First-principles data

When K6MgS4 [P6_3mc, hexagonal] is calculated with HSE06, the computed least direct gap is 3.37 eV and the computed band gap with spin-orbit coupling is 3.36 eV. When MgCrRh4Ga2 [P4/mmm, tetragonal] is calculated with r²SCAN, the shear modulus is 96.5 GPa, the Young's modulus is 248 GPa, the Poisson ratio is 0.28, the density is 9.51 g/cm³, the hydrostatic bulk modulus is 190 GPa and the universal anisotropy index is 0.30. When Na2SiN2 [Ibam] is calculated with r²SCAN, the distance to the next valence band is 1.00 eV. When Ba4CaCu2Fe4F28 [C2, monoclinic] is calculated with r2SCAN+U shifted to the HSE06 gap, the refractive index at long wavelengths is 1.69, the electronic permittivity is 2.85, the refractive index at 589 nm is 1.32, the birefringence at long wavelengths is 0.062, the birefringence at 589 nm is 0.643 and the onset of direct absorption at 1 per μm is 2.02 eV.